Simulation summary

Within r²SCAN, ZrTiVN3 (P3m1) is found to have an atomic volume of 10.0 Å³ per atom.

Cd substituting for Li in Li2AuP (P63/mmc) (1 in 16) was studied in WC (remark: doubtful: it includes the strain energy of another functional's geometry), where its substitution energy equals 1.92 eV.

Within r²SCAN, the tetragonal TaNbRu2(110) surface (P4/mmm, tetragonal) (8.6 Å film) is found to have an E_surf of 2.56 J m-2.

the tetragonal CoAg2Cu(110) surface (P4mm, tetragonal) (7.7 Å film) was studied in PBEsol, where its E_surf equals 1.38 J m-2.